We ran hybrid DFT (HSE06) on As substituting for Ti (As$_{Ti}$) in tetragonal TiSrO$_3$ (I4/mcm) (1 of 8 replaced) (remark: doubtful: it includes the strain energy of another functional's geometry) and found that its substitution energy is 7.54 eV.
We ran DFT (r2SCAN) on In substituting for Si (In$_{Si}$) in stannite-type ZnCu$_2$SiTe$_4$ (1 of 4 replaced) and found that its substitution energy is -0.79 eV.
When Ta substituting for Y (Ta$_{Y}$) (site 2 of 2) in InPd$_{12}$Y$_3$ (P4/mmm) (1 of 6 replaced) is calculated with DFT (PBEsol), the substitution energy is 0.77 eV.
When Ga substituting for Au in Ti3AuH3 (Pm-3n) (1 in 4) is calculated with hybrid DFT (HSE06), the substitution energy is 0.28 eV.
We ran vdW-DF on Hg substituting for Al (Hg$_{Al}$) in ordered Ga$_{0.5}$Al$_{0.5}$P$_{0.5}$As$_{0.5}$ (Pmm2) (1 of 8 replaced) (remark: doubtful: it includes the strain energy of another functional's geometry) and found that its substitution energy is 1.95 eV.
We ran DFT (r2SCAN) on Ag substituting for Pt (Ag$_{Pt}$) in PtRh$_2$ (P-3m1) (1 of 9 replaced) and found that its substitution energy is 0.81 eV.
When Nb substituting for Sc (Nb$_{Sc}$) in InZr$_4$Sc (C2/m) (1 of 6 replaced) is calculated with DFT (PBEsol), the substitution energy is 0.60 eV.
We ran hybrid DFT (HSE06) on Al substituting for Mg in MgYZn (P31m) (1 in 9) (remark: doubtful: it includes the strain energy of another functional's geometry) and found that its substitution energy is -0.57 eV.
When Pb substituting for Bi (Pb$_{Bi}$) (site 2 of 2) in Bi$_2$Ag$_2$O$_2$SSe (P4mm) (1 of 8 replaced) is calculated with r²SCAN+D3(BJ), the substitution energy is 0.30 eV.
We ran DFT (r2SCAN) on W substituting for Hf (W$_{Hf}$) (site 2 of 2) in Ta$_4$Hf$_3$C$_7$ (P-1) (1 of 6 replaced) and found that its substitution energy is 2.88 eV.
When Ge substituting for Ga (Ge$_{Ga}$) in Ga$_6$Ti$_{10}$C (P-31m) (1 of 18 replaced) is calculated with BEEF-vdW (remark: doubtful: it includes the strain energy of another functional's geometry), the substitution energy is -0.71 eV.
When Cd substituting for Mg (Cd$_{Mg}$) in AgAuMg$_2$ (Fm-3m) (1 of 16 replaced) is calculated with MS0 (remark: doubtful: it includes the strain energy of another functional's geometry), the substitution energy is 0.70 eV.